Q: What does PET-OMat-S (machine-learned potential) give for Mg3Hg5S5Te3 [P3m1, #156]?
A: The lowest zone-centre optic mode frequency (negative when imaginary) is 12.81 cm⁻¹.

Task: estimate the CHGNet 0.3.0 (machine-learned potential) result for ZnVAlO4 [Imma, #74].
Answer: cell volume per atom 11 Å³ per atom

Q: What does GGA-PBEsol give for Cd3HgSSe2Te [Cm]?
A: The compression modulus is 51 GPa.

Task: estimate the GFN1-xTB (tight binding) result for In4SbP3 [Cm].
Answer: lowest zone-centre optic mode frequency (negative when imaginary) -27.54 cm⁻¹